Calculated properties

PdNi2Al (P4/mmm, no. 123) | rMS-RPBEl | heat of formation -0.51 eV per atom
In4SOTe4 (Imm2, no. 44) | PBEsol | heat of formation -0.37 eV per atom
Ba3Au2Cd2As4 (P-3m1, no. 164) | r2SCAN | heat of formation -0.96 eV per atom
Pb5SSe2Te2 (R3m, no. 160) | r2SCAN | heat of formation -0.60 eV per atom